Formula	Symmetry	Case	Functional	Ionisation energy [eV]
Cu2CdSiSe4	Pmn21	(010) surface	r2SCAN+rVV10	5.10
hexagonal Bi$_{2}$Si$_{3}$O$_{9}$(0001) surface	P6$_{3}$/m, no. 176	-	r2SCAN+rVV10	4.74